a single Ni adatom on monolayer WS2 | HSE06//r2SCAN+rVV10 (remark: the same calculation in r2SCAN+rVV10 missed its lab check on barriers) | hopping diffusion barrier in the easiest direction: 0.855 eV
neutral Ti atom interacting with a neutral Re atom in vacuum, lowest electronic state found, head-on collision, by centre-of-mass energy | scalar-relativistic CCSD(T) (remark: not checked against measurements; lacks spin-orbit coupling, which matters here) | distance of closest approach (at 10 eV): 1.413 Å | distance of closest approach (at 30 eV): 1.258 Å | distance of closest approach (at 100 eV): 1.044 Å
second transition state in the aqueous oxidation of the Si-H bond of Si(SiH3)(OH)2-H (a cluster model of silicon) by peracetic acid, 3 further explicit waters, etchant at 1 mol/L, multistep oxidation; at this point: H-O forms, Si-H breaks and O-O breaks | ωB97M-V/SMD//B3LYP-D4 | Si-H Wiberg bond order (bond to the leaving group): 0.63 | intrinsic atomic orbital charge on the central Si: 1.31 e | intrinsic atomic orbital charge on the leaving H: -0.17 e
amorphous HfO2 between Ti3AlC(001) electrodes, added Cl atom (bonded to 1 Al at 2.24 Å and 2 Hf at 2.59 to 2.63 Å; 1.9 Å into the amorphous HfO2 from the electrode's outer plane) at Cl on O's site (1.9 Å into the amorphous HfO2 from the electrode's outer plane) in a stack | r2SCAN ΔSCF (remark: atoms' shifts narrowly missed their lab check; one small model of the interface; the stack's own moments are left out; the oxide's binding energies are probably too high) | core-level Cl 2p3/2 binding energy (from the Fermi level, calibrated to one measured line): 200.48 eV
a Ge dangling bond (backed by three Ge) near the interface of HfO2 on Ge(001), 0.6 Å into the Ge from interface 1, the upper (001) face of Ge against HfO2, total charge 0, reaction: Ge-H → bare Ge + H in a nearby bond | DFT (r2SCAN) (remark: one path at one site in one model; a route with other bond changes is lower; not checked against measurements) | forward barrier: 1.84 eV | reverse barrier: 0.70 eV
Si₄O₅N₂ in the amorphous state, reaction Si-O + HCl → Si-Cl + H-O of one molecule with one Si-O bond, at one 1.64 Å bond picked as typical, with the attacked Si bonded to 3 O and 1 N, and the leaving O to 2 Si at an angle of 117° to the bond | transition-state theory on r2SCAN+rVV10 (remark: not checked against measurements; a learned potential made the glass; may be several orders of magnitude too high; no tunnelling or back reaction) | log10 of the rate constant in s⁻¹ (once the molecule is beside the bond, 25 °C): -2.9 | log10 of the rate per bond in s⁻¹ (in equilibrium with the gas at 1 bar, 25 °C): -25.9
Si0.5Ge0.5(100)-(2×1), with one H on each dimer atom, reaction Si-H* + InMe3 → Si-InMe2* + CH4 (ligand exchange on a hydrogen-ended surface), 1.22 nm² cell | rev-vdW-DF2//r2SCAN+rVV10 (remark: not checked against measurements; one random arrangement of the alloy) | activation barrier (from the adsorbed state): 1.01 eV | transition-state energy (relative to the separated reactants): 0.55 eV | reverse barrier (from the adsorbed products): 1.90 eV | overall barrier (largest rise from any state to a later one, desorption included): 1.01 eV
non-polar orthorhombic Hf₀.₇₅Zr₀.₂₅O₂ (space group Pbcn) doped with 12.5 cat.% Sc and charge-balanced by oxygen vacancies on 3.12% of oxygen sites, stress-free, one quasi-random Hf21Zr7Sc4O62 cell | HSE06 on r2SCAN+rVV10 geometries (remark: not checked against measurements) | energy relative to the polar Pca21 phase: 37.8 meV per formula unit
gaseous SbCl2(NEt2)⁺, doublet, cation of: dichloro(diethylamido)antimony | ωB97X-D3(BJ) (remark: the ion is at best metastable) | shortest Sb-Cl distance (center to ligand): 2.291 Å | longest Sb-Cl distance (center to ligand): 2.299 Å | Sb-N distance: 2.170 Å | Cl-Sb-Cl angle: 98 degrees | smallest Cl-Sb-N angle: 90 degrees | largest Cl-Sb-N angle: 93 degrees
amorphous In-Zn oxide (In:Zn = 5:1), O atom (bonded to 4 In; 3.30 Å from the defect) at an O vacancy (charge +2; the missing O was bonded to 4 In; nearest metals In at 2.1 Å, In at 2.4 Å, In at 2.6 Å, In at 3.1 Å and In at 3.1 Å) | HSE06 on r2SCAN geometries (remark: such values missed their lab check; a learned potential made the glass) | quadrupole coupling C_Q of ¹⁷O: -2.68 MHz
HCN(ads) → CH(ads) + N(ads) on NbSi₂(101̄2) (Si termination, Si precoverage 3.9 nm⁻²), 1.53 nm² cell | harmonic transition-state theory on RPBE//rev-vdW-DF2 (remark: the search may have missed a lower arrangement of the layer) | log10 of the forward rate constant in s⁻¹ (200 °C): 2.6 | log10 of the forward rate constant in s⁻¹ (300 °C): 4.5 | log10 of the forward rate constant in s⁻¹ (400 °C): 5.9 | log10 of the reaction probability per collision from the gas (300 °C): -7.6
cleavage of the Si–H bond in the SiH(SiH₃)(OH)–H cluster model of silicon by F⁻ in aqueous solution, 3 further explicit waters, etchant at 1 mol/L, associative path | LC-ωPBE-D3(BJ)/SMD//B3LYP-D4 (remark: this method missed its lab check) | Gibbs energy barrier at 25 °C (largest rise from the reactants or any minimum reached first): 92.0 kJ/mol | log10 of the Eyring rate per bond in s⁻¹ (25 °C, 1 mol/L of etchant): -3.3
diffusion of the pair of substitutional Mo and a vacancy on Al sites in bulk Al3Sc | RPBE (remark: the same calculation in r2SCAN missed its lab check) | migration barrier: 1.91 eV
*C₂H₆ → *C₂H₅ + *H over Rh(100) | harmonic transition-state theory on r2SCAN+rVV10//rev-vdW-DF2 (remark: the same calculation in rev-vdW-DF2 missed its lab check on barriers) | log10 of the forward rate constant in s⁻¹ (200 °C): 9.0 | log10 of the forward rate constant in s⁻¹ (300 °C): 9.5 | log10 of the forward rate constant in s⁻¹ (400 °C): 9.8 | log10 of the backward rate constant in s⁻¹ (300 °C, per site at unit coverages): 7.3 | log10 of the reaction probability per collision from the gas (300 °C): -1.1
one Ag adatom at the A step of Cu(111), the step with a square microfacet | r2SCAN+rVV10 | energy at the step's foot relative to the terrace: -0.505 eV
2H-aluminum nitride, S–S defect pair (S(N)–S(N)), charge -1, spin 1/2, about Cs symmetry, nucleus: S with 4 Al at 2.21 to 2.37 Å, part of the defect, 3.35 Å from the atom with the most spin | hybrid DFT (HSE06) | quadrupole coupling eQVzz/h of ³³S: 3.07 MHz | field-gradient asymmetry η: 0.05 | net spin on the atom (in its Voronoi cell): 0.000 electrons